Calculated properties

HSE06 on r²SCAN geometries run on a-InGaZnO₄ at a low density of 4.75 g/cm³, O atom (bonded to 2 Ga and 1 Zn; 3.58 Å from the defect) at interstitial H (charge -1; as H on metal; nearest metals Ga at 1.5 Å and In at 3.3 Å) (remark: such values missed their lab check; a learned potential made the glass; usually not the lowest form at this charge) finished: C_Q (e²qQ/h) of ¹⁷O = 4.06 MHz
LAK on r²SCAN geometries run on a-In-Zn-O (cation ratio In:Zn = 1:3), O atom (bonded to 3 In and 1 Zn; 3.59 Å from the defect) at an O vacancy holding one H (charge +1; as H on metal; the missing O was bonded to 1 In and 3 Zn; nearest metals Zn at 1.9 Å, Zn at 2.0 Å, In at 2.3 Å, Zn at 2.4 Å and Zn at 3.1 Å) (remark: such values missed their lab check; a learned potential made the glass) finished: C_Q (e²qQ/h) of ¹⁷O = -1.09 MHz
HSE06 on r²SCAN geometries run on amorphous indium gallium zinc oxide with an atomic ratio of In:Ga:Zn = 5:1:3, O atom (bonded to 3 In; 3.02 Å from the defect) at interstitial H (charge -1; as H on metal; nearest metals Zn at 1.7 Å, In at 1.7 Å, Zn at 2.5 Å, In at 3.1 Å and In at 3.3 Å) (remark: such values missed their lab check; a learned potential made the glass; usually not the lowest form at this charge) finished: C_Q (e²qQ/h) of ¹⁷O = 4.51 MHz
HSE06 on r²SCAN geometries run on amorphous In-Ga-Zn oxide (In:Ga:Zn = 4:2:3), O atom (bonded to 3 In and 1 Zn; 2.14 Å from the defect) at interstitial H (charge -1; as a hydroxyl; nearest metals Zn at 2.3 Å, Zn at 2.3 Å, Zn at 2.5 Å, In at 2.7 Å and In at 3.1 Å) (remark: such values missed their lab check; a learned potential made the glass; it may ionize in a larger cell; metals trap two of the electrons, and in HSE06 such forms are almost never as stable as charge +1) finished: C_Q (e²qQ/h) of ¹⁷O = 2.16 MHz
HSE06 on r²SCAN geometries run on amorphous indium gallium zinc oxide with an atomic ratio of In:Ga:Zn = 2:1:1, O atom (bonded to 2 In and 1 Ga at 1.87 to 2.10 Å), defect-free, quenched sample 6 (remark: such values missed their lab check; a learned potential made the glass) finished: C_Q (e²qQ/h) of ¹⁷O = 5.01 MHz
r²SCAN with semicore states run on amorphous In-Ga-Zn oxide (In:Ga:Zn = 3:1:1), O atom (bonded to 2 In, 1 Ga and 1 Zn at 1.87 to 2.37 Å), defect-free, quenched sample 3 (remark: such values missed their lab check; a learned potential made the glass) finished: C_Q (e²qQ/h) of ¹⁷O = 3.93 MHz
HSE06 on r²SCAN geometries run on amorphous indium gallium zinc oxide with an atomic ratio of In:Ga:Zn = 1:1:2, O atom (bonded to 2 Ga and 1 Zn; 3.66 Å from the defect) at an O vacancy holding one H (charge -1; as H on metal; the missing O was bonded to 2 Ga and 1 Zn; nearest metals In at 1.8 Å, Zn at 2.1 Å, Ga at 2.7 Å, In at 3.0 Å and Ga at 3.1 Å) (remark: such values missed their lab check; a learned potential made the glass; it may ionize in a larger cell; metals trap two of the electrons, and in HSE06 such forms are almost never as stable as charge +1) finished: C_Q (e²qQ/h) of ¹⁷O = 5.11 MHz
LAK on r²SCAN geometries run on amorphous indium gallium zinc oxide with an atomic ratio of In:Ga:Zn = 10:1:1, O atom (bonded to 3 In at 2.06 to 2.11 Å), defect-free, quenched sample 2 (remark: such values missed their lab check; a learned potential made the glass) finished: C_Q (e²qQ/h) of ¹⁷O = 5.71 MHz